{"formula": "non-crystalline Si4O5N2", "case": "reaction Si-O + HF → Si-F + H-O of one molecule with one Si-O bond, single typical site: bond length 1.62 Å, Si under attack with 4 O neighbors, departing O with 2 Si neighbors and a bond angle of 131°", "xc": "r2SCAN+rVV10", "remark": "a learned potential made the glass", "zero-point contribution to the precursor-state energy (referenced to the gas-phase molecule and pristine glass) [eV]": 0.06, "zero-point vibrational energy (ZPVE) correction to the saddle-point energy relative to the free molecule and the gas-free glass [eV]": 0.03, "ZPE correction to ΔE_rxn (relative to the separated gas molecule and glass) [eV]": 0.11}
{"formula": "non-crystalline MgSiO3", "case": "reaction Mg-O + H2O → Mg-OH + H-O of one molecule with one Mg-O bond, for one 1.99 Å bond chosen as representative, with 5 O around the Mg under attack and 1 Si plus 2 Mg around the leaving O, at 121° and 145° to the bond", "xc": "r2SCAN+rVV10", "remark": "a learned potential made the glass; other bonds change too", "zero-point contribution to the precursor-state energy (referenced to the gas-phase molecule and pristine glass) [eV]": 0.14}
{"formula": "amorphous silicon nitride with excess silicon and 13 at.% incorporated H (SiN:H, simulated as Si52N56H16)", "case": "reaction Si-N + HF → Si-F + H-N of one molecule with one Si-N bond, at one 1.79 Å bond picked for a low product, with the attacked Si bonded to 3 N and 1 Si, and the leaving N to 3 Si at angles of 111° and 128° to the bond", "xc": "r2SCAN+rVV10", "remark": "the glass is a bond-switching model", "zero-point contribution to the precursor-state energy (referenced to the gas-phase molecule and pristine glass) [eV]": 0.07, "ZPE correction to ΔE_rxn (relative to the separated gas molecule and glass) [eV]": 0.15}
{"formula": "hydrogenated amorphous silicon nitride (a-SiN:H, 20 at.% H, Si44N62H26 supercell)", "case": "reaction Si-H + H2S → Si-SH + H2 of one molecule with one Si-H bond, one typical site, r(Si–H) = 1.47 Å, CN of attacked Si = 1 H + 3 N, CN of leaving H = 1 Si", "xc": "r2SCAN+rVV10", "remark": "the glass is a bond-switching model", "zero-point contribution to the precursor-state energy (referenced to the gas-phase molecule and pristine glass) [eV]": 0.12, "reaction zero-point correction ΔZPE (vs. free gas and empty glass, by-product outgassed) [eV]": -0.10}
{"formula": "low-k organosilicate glass (SiCOH) with a 1:3 CH3:Si ratio (Si30C10O55H30 supercell)", "case": "reaction Si-O + H2O → Si-OH + H-O of one molecule with one Si-O bond, single typical site: bond length 1.62 Å, Si under attack with 4 O neighbors, departing O with 2 Si neighbors and a bond angle of 132°", "xc": "r2SCAN+rVV10", "remark": "the glass is a bond-switching model", "zero-point contribution to the precursor-state energy (referenced to the gas-phase molecule and pristine glass) [eV]": 0.08, "zero-point vibrational energy (ZPVE) correction to the saddle-point energy relative to the free molecule and the gas-free glass [eV]": 0.03, "ZPE correction to ΔE_rxn (relative to the separated gas molecule and glass) [eV]": 0.10}
{"formula": "amorphous Ta2O5", "case": "reaction Ta-O + H2O → Ta-OH + H-O of one molecule with one Ta-O bond, at one 1.85 Å bond picked for a low transition state, with the attacked Ta bonded to 5 O, and the leaving O to 2 Ta at an angle of 134° to the bond", "xc": "r2SCAN+rVV10", "remark": "a learned potential made the glass; other bonds change too", "zero-point contribution to the precursor-state energy (referenced to the gas-phase molecule and pristine glass) [eV]": 0.11}
{"formula": "hydrogenated amorphous silicon carbonitride (SiCN:H) with 39% H (modelled as Si36N22C28H54)", "case": "reaction Si-C + H2 → Si-H + H-C of one molecule with one Si-C bond, at one 1.89 Å bond picked for a low product, with the attacked Si bonded to 1 H, 1 N and 2 C, and the leaving C to 1 H and 3 Si at angles of 90°, 110° and 146° to the bond", "xc": "r2SCAN+rVV10", "remark": "the glass is a bond-switching model", "zero-point contribution to the precursor-state energy (referenced to the gas-phase molecule and pristine glass) [eV]": 0.02, "zero-point vibrational energy (ZPVE) correction to the saddle-point energy relative to the free molecule and the gas-free glass [eV]": 0.10, "ZPE correction to ΔE_rxn (relative to the separated gas molecule and glass) [eV]": 0.25}
{"formula": "methylated silica glass (SiCOH) with equal numbers of methyl groups and Si atoms (simulation cell Si22C22O33H66)", "case": "reaction Si-CH3 + H2 → Si-H + CH4 of one molecule with one Si-CH3 bond, a single typical 1.84 Å bond between the attacked Si (bound to 3 O, 1 C) and the leaving C (bound to 3 H, 1 Si, angles to the bond 111°, 111°, 111°)", "xc": "r2SCAN+rVV10", "remark": "the glass is a bond-switching model", "zero-point contribution to the precursor-state energy (referenced to the gas-phase molecule and pristine glass) [eV]": 0.03, "reaction zero-point correction ΔZPE (vs. free gas and empty glass, by-product outgassed) [eV]": 0.19}
{"formula": "amorphous SiC:H with a hydrogen content of 42 at.% (simulation cell Si40C44H60)", "case": "reaction Si-CH3 + HCl → Si-Cl + CH4 of one molecule with one Si-CH3 bond, at one 1.87 Å bond picked for a low transition state, with the attacked Si bonded to 1 H and 3 C, and the leaving C to 3 H and 1 Si at angles of 107°, 112° and 114° to the bond", "xc": "r2SCAN+rVV10", "remark": "the glass is a bond-switching model", "zero-point contribution to the precursor-state energy (referenced to the gas-phase molecule and pristine glass) [eV]": 0.05, "zero-point vibrational energy (ZPVE) correction to the saddle-point energy relative to the free molecule and the gas-free glass [eV]": 0.08, "reaction zero-point correction ΔZPE (vs. free gas and empty glass, by-product outgassed) [eV]": 0.08}
{"formula": "phosphosilicate glass with one P to eight Si (modelled as Si32P4O74)", "case": "reaction Si-O + HCl → Si-Cl + H-O of one molecule with one Si-O bond, at one 1.61 Å bond picked as typical, with the attacked Si bonded to 4 O, and the leaving O to 2 Si at an angle of 158° to the bond", "xc": "r2SCAN+rVV10", "remark": "the glass is a bond-switching model", "zero-point contribution to the precursor-state energy (referenced to the gas-phase molecule and pristine glass) [eV]": 0.06, "zero-point vibrational energy (ZPVE) correction to the saddle-point energy relative to the free molecule and the gas-free glass [eV]": 0.09, "ZPE correction to ΔE_rxn (relative to the separated gas molecule and glass) [eV]": 0.13}
{"formula": "non-crystalline Ta3N5", "case": "reaction Ta-N + H2O → Ta-OH + H-N of one molecule with one Ta-N bond, at one 1.93 Å bond selected for low transition-state and product energies, attacked Ta coordinated by 6 N, leaving N by 2 Ta, Ta–N–Ta angle 145°", "xc": "r2SCAN+rVV10", "remark": "a learned potential made the glass; other bonds change too", "zero-point contribution to the precursor-state energy (referenced to the gas-phase molecule and pristine glass) [eV]": 0.09}
{"formula": "non-crystalline La2Si2O7", "case": "reaction Si-O + H2O → Si-OH + H-O of one molecule with one Si-O bond, one site selected for a low-lying product, d(Si–O) = 1.62 Å, attacked Si with 4 O neighbors, leaving O with 1 Si and 2 La, ∠ at O = 100° and 145° from this bond", "xc": "r2SCAN+rVV10", "remark": "a learned potential made the glass; other bonds change too", "zero-point contribution to the precursor-state energy (referenced to the gas-phase molecule and pristine glass) [eV]": 0.12, "ZPE correction to ΔE_rxn (relative to the separated gas molecule and glass) [eV]": 0.11}
{"formula": "non-crystalline LaAlO3", "case": "reaction La-O + NH3 → La-NH2 + H-O of one molecule with one La-O bond, attack at La in 7-fold O coordination, breaking a typical 2.59 Å bond to O, which has 1 Al and 3 La nearest neighbors and bond angles of 92°, 99° and 102° with that bond", "xc": "r2SCAN+rVV10", "remark": "a learned potential made the glass; other bonds change too", "zero-point contribution to the precursor-state energy (referenced to the gas-phase molecule and pristine glass) [eV]": 0.13, "ZPE correction to ΔE_rxn (relative to the separated gas molecule and glass) [eV]": 0.09}
{"formula": "amorphous SiO2 with one OH group per six Si atoms (Si36O75H6 model)", "case": "reaction Si-OH + NH3 → Si-NH2 + H2O of one molecule with one Si-OH bond, attack at Si with 4 O nearest neighbors, breaking a typical 1.61 Å bond to O, which has 1 H and 1 Si as neighbors and a bond angle of 123°", "xc": "r2SCAN+rVV10", "remark": "the glass is a bond-switching model", "zero-point contribution to the precursor-state energy (referenced to the gas-phase molecule and pristine glass) [eV]": 0.10, "zero-point vibrational energy (ZPVE) correction to the saddle-point energy relative to the free molecule and the gas-free glass [eV]": 0.01, "reaction zero-point correction ΔZPE (vs. free gas and empty glass, by-product outgassed) [eV]": -0.04}
{"formula": "non-crystalline TiO2", "case": "reaction Ti-O + H2O → Ti-OH + H-O of one molecule with one Ti-O bond, scission of a representative 2.02 Å bond, with 6 O around the attacked titanium and 3 Ti around the leaving oxygen, whose other bonds lie 101° and 138° from it", "xc": "r2SCAN+rVV10", "remark": "a learned potential made the glass; other bonds change too", "zero-point contribution to the precursor-state energy (referenced to the gas-phase molecule and pristine glass) [eV]": 0.10}
{"formula": "Si42C10O64 model of amorphous silicon oxycarbide containing 9 at.% carbon and no hydrogen", "case": "reaction Si-O + H2 → Si-H + H-O of one molecule with one Si-O bond, single typical site: bond length 1.61 Å, Si under attack with 4 O neighbors, departing O with 2 Si neighbors and a bond angle of 121°", "xc": "r2SCAN+rVV10", "remark": "the glass is a bond-switching model", "zero-point contribution to the precursor-state energy (referenced to the gas-phase molecule and pristine glass) [eV]": 0.03}